Computed values

Calculations on Sn3S4Se2 [C2/m] (C2/m order with 50% unlike pairs) with SevenNet-0 (machine-learned potential) (remark: doubtful: it includes the strain energy of another functional's geometry) yield an energy relative to the C2/m ordering with 39% unlike pairs of 1.450 meV atom⁻¹.